DFT results

Crystal, Symmetry, Method, Formation energy [eV/atom]
Li2PbSi, "F-43m, #216", vdW-DF-cx, 0.00
Mn2S6Ti, "C2/m, #12", r²SCAN+rVV10, -1.09